Relaxed structures from a DFT study of Si on In's site in InGaAs2 (P-4m2); In and Ga in alternate (001) planes (the real alloy is mostly random)

They can include metastable forms, forms that only their symmetry keeps from distorting, and reference structures, such as a clean host or a free molecule. Many lattices were held, and may come from another functional. Learned potentials proposed many of the starting structures, and made any amorphous part.

A supercell with the defect (32 As, 16 Ga, 15 In and 1 Si atoms, charge +1), relaxed in r2SCAN:
64
Lattice="8.306 -8.306 0 8.306 8.306 0 0 0 11.8449" pbc="T T T"
In 8.306 -8.294 0
In 4.156 -4.143 0.002
In 12.456 -4.144 0.003
In 4.152 0.013 0.001
In 8.306 0.012 0.004
In 12.46 0.013 0.001
In 8.306 4.17 0
As 8.306 -6.224 1.598
As 4.179 -2.053 1.619
As 8.306 -2.069 1.595
As 12.433 -2.053 1.619
As 4.185 2.071 1.62
As 8.306 2.086 1.596
As 12.427 2.071 1.619
As 8.306 6.242 1.6
Ga 2.083 -2.076 2.955
Ga 6.269 -2.097 2.991
Ga 10.343 -2.097 2.991
Ga 14.528 -2.075 2.955
Ga 2.086 2.055 2.952
Ga 6.275 2.079 2.999
Ga 10.337 2.079 2.997
Ga 14.525 2.055 2.951
As 6.224 -4.179 4.32
As 10.387 -4.179 4.32
As 2.105 -0.01 4.329
As 14.505 -0.01 4.328
As 6.224 4.16 4.324
As 10.387 4.16 4.323
As 6.374 -0.01 4.459
As 10.237 -0.01 4.459
In 8.305 -8.295 5.918
In 4.154 -4.141 5.919
In 8.306 -4.131 5.893
In 12.457 -4.141 5.92
Si 8.306 -0.003 5.918
In 8.306 4.142 5.897
In 4.173 0.011 5.957
In 12.438 0.011 5.957
As 8.306 -1.929 7.382
As 8.306 1.924 7.375
As 8.306 -6.198 7.516
As 4.137 -2.077 7.52
As 12.475 -2.077 7.521
As 4.14 2.094 7.521
As 12.472 2.094 7.521
As 8.306 6.213 7.514
Ga 6.217 -2.041 8.848
Ga 10.394 -2.041 8.848
Ga 6.219 2.025 8.849
Ga 10.392 2.025 8.849
Ga 6.237 -6.23 8.891
Ga 10.375 -6.231 8.891
Ga 6.24 6.212 8.891
Ga 10.372 6.213 8.891
As 6.242 -4.134 10.223
As 10.369 -4.134 10.223
As 2.075 -0.01 10.247
As 6.233 -0.009 10.247
As 10.378 -0.009 10.248
As 14.537 -0.009 10.246
As 6.241 4.117 10.226
As 10.37 4.117 10.226
In 8.305 -4.146 11.841

A supercell with the defect (32 As, 16 Ga, 15 In and 1 Si atoms, charge +1), relaxed in HSE06:
64
Lattice="8.306 -8.306 0 8.306 8.306 0 0 0 11.8449" pbc="T T T"
In 8.306 -8.293 0.001
In 4.155 -4.143 0.002
In 12.456 -4.144 0.001
In 4.152 0.013 0
In 8.306 0.014 0.004
In 12.46 0.013 0.001
In 8.306 4.171 0
As 8.306 -6.223 1.595
As 4.178 -2.052 1.615
As 8.306 -2.067 1.591
As 12.434 -2.053 1.614
As 4.183 2.071 1.615
As 8.306 2.087 1.593
As 12.429 2.071 1.615
As 8.306 6.243 1.596
Ga 2.082 -2.077 2.956
Ga 6.267 -2.096 2.99
Ga 10.344 -2.097 2.99
Ga 14.529 -2.077 2.956
Ga 2.086 2.055 2.953
Ga 6.272 2.078 2.997
Ga 10.339 2.077 2.997
Ga 14.526 2.055 2.953
As 6.224 -4.177 4.324
As 10.388 -4.177 4.324
As 2.107 -0.01 4.334
As 14.505 -0.01 4.334
As 6.223 4.159 4.329
As 10.388 4.158 4.328
As 6.375 -0.009 4.462
As 10.237 -0.01 4.462
In 8.306 -8.296 5.917
In 4.154 -4.141 5.919
In 8.306 -4.13 5.891
In 12.457 -4.141 5.92
Si 8.306 -0.005 5.918
In 8.305 4.14 5.895
In 4.174 0.011 5.958
In 12.437 0.011 5.958
As 8.306 -1.929 7.38
As 8.306 1.923 7.372
As 8.306 -6.198 7.51
As 4.139 -2.076 7.517
As 12.473 -2.076 7.517
As 4.141 2.095 7.517
As 12.471 2.095 7.517
As 8.306 6.212 7.509
Ga 6.219 -2.044 8.85
Ga 10.393 -2.044 8.85
Ga 6.221 2.026 8.849
Ga 10.391 2.026 8.849
Ga 6.237 -6.232 8.889
Ga 10.374 -6.232 8.889
Ga 6.239 6.213 8.89
Ga 10.373 6.213 8.89
As 6.242 -4.136 10.228
As 10.368 -4.136 10.228
As 14.537 -0.009 10.25
As 6.242 4.118 10.23
As 10.37 4.118 10.23
As 2.075 -0.009 10.25
As 6.234 -0.008 10.251
As 10.378 -0.009 10.252
In 8.305 -4.145 11.842

A supercell with the defect (32 As, 16 Ga, 15 In and 1 Si atoms, charge +1), relaxed in PBEsol:
64
Lattice="8.306 -8.306 0 8.306 8.306 0 0 0 11.8449" pbc="T T T"
In 8.306 -8.29 0.001
In 4.156 -4.142 0.004
In 12.455 -4.141 0.003
In 8.306 0.015 0.003
In 8.306 4.176 0.001
As 8.306 -6.22 1.598
As 8.306 -2.066 1.593
As 4.177 -2.049 1.617
As 12.435 -2.049 1.617
As 4.184 2.072 1.617
As 8.306 2.09 1.594
As 12.428 2.072 1.618
As 8.306 6.248 1.602
Ga 2.083 -2.079 2.956
Ga 6.266 -2.098 2.989
Ga 10.345 -2.098 2.989
Ga 14.529 -2.079 2.957
Ga 2.087 2.052 2.951
Ga 6.273 2.074 2.996
Ga 10.338 2.073 2.997
Ga 14.525 2.052 2.951
As 6.223 -4.18 4.32
As 10.388 -4.181 4.32
As 2.107 -0.013 4.33
As 14.504 -0.012 4.331
As 6.222 4.157 4.324
As 10.389 4.157 4.324
As 6.367 -0.011 4.454
As 10.243 -0.012 4.455
In 8.306 -8.293 5.916
In 4.155 -4.138 5.92
In 8.305 -4.13 5.891
In 12.457 -4.138 5.919
Si 8.305 -0.005 5.918
In 8.306 4.143 5.895
In 4.175 0.014 5.959
In 12.436 0.013 5.959
As 8.306 -1.936 7.389
As 8.306 1.929 7.377
As 8.306 -6.197 7.515
As 4.137 -2.074 7.522
As 12.475 -2.075 7.522
As 4.141 2.099 7.522
As 12.471 2.099 7.522
As 8.306 6.216 7.513
Ga 6.22 -2.047 8.849
Ga 10.392 -2.047 8.848
Ga 6.222 2.025 8.848
Ga 10.39 2.025 8.848
Ga 6.237 -6.234 8.89
Ga 10.375 -6.234 8.89
Ga 6.24 6.21 8.891
Ga 10.372 6.21 8.891
As 6.242 -4.138 10.225
As 10.37 -4.138 10.225
As 2.074 -0.011 10.246
As 6.234 -0.01 10.248
As 10.378 -0.01 10.248
As 14.538 -0.011 10.246
As 6.241 4.116 10.23
As 10.371 4.116 10.23
In 8.306 -4.143 11.84
In 4.151 0.015 11.842
In 12.46 0.015 11.842

A supercell with the defect (32 As, 16 Ga, 15 In and 1 Si atoms, charge +1), relaxed in RPBE:
64
Lattice="8.306 -8.306 0 8.306 8.306 0 0 0 11.8449" pbc="T T T"
In 8.306 -8.289 0
In 4.155 -4.139 0.004
In 12.456 -4.14 0.002
In 4.152 0.017 -0.001
In 8.306 0.015 0.003
In 8.306 4.177 0.003
As 8.306 -6.219 1.597
As 8.306 -2.065 1.595
As 4.179 -2.048 1.62
As 12.433 -2.049 1.619
As 4.186 2.073 1.62
As 8.306 2.089 1.596
As 12.425 2.073 1.62
As 8.306 6.249 1.603
Ga 2.087 2.05 2.95
Ga 14.525 2.05 2.949
Ga 2.083 -2.079 2.956
Ga 6.267 -2.096 2.993
Ga 10.345 -2.097 2.993
Ga 14.528 -2.08 2.956
Ga 6.274 2.068 3.001
Ga 10.338 2.068 3.001
As 6.223 -4.184 4.318
As 10.389 -4.183 4.319
As 2.108 -0.013 4.33
As 14.504 -0.013 4.33
As 6.223 4.156 4.323
As 10.389 4.155 4.323
As 6.376 -0.014 4.461
As 10.235 -0.014 4.461
In 8.306 -8.291 5.917
In 4.155 -4.136 5.919
In 8.306 -4.127 5.892
In 12.457 -4.136 5.92
Si 8.305 -0.004 5.918
In 8.306 4.144 5.897
In 4.177 0.017 5.958
In 12.435 0.018 5.957
As 8.306 -1.927 7.38
As 8.306 1.921 7.369
As 8.306 -6.194 7.516
As 4.136 -2.073 7.521
As 12.476 -2.072 7.521
As 4.141 2.101 7.523
As 12.471 2.101 7.523
As 8.306 6.216 7.514
Ga 6.223 -2.047 8.844
Ga 10.389 -2.046 8.843
Ga 6.227 2.023 8.844
Ga 10.384 2.023 8.844
Ga 6.237 -6.234 8.892
Ga 10.375 -6.234 8.891
Ga 6.24 6.208 8.893
Ga 10.372 6.208 8.893
As 6.241 -4.135 10.222
As 10.37 -4.135 10.221
As 2.075 -0.012 10.245
As 6.234 -0.012 10.246
As 10.377 -0.012 10.245
As 14.537 -0.012 10.245
As 6.242 4.111 10.227
As 10.369 4.112 10.227
In 8.306 -4.141 11.84
In 12.459 0.017 11.843
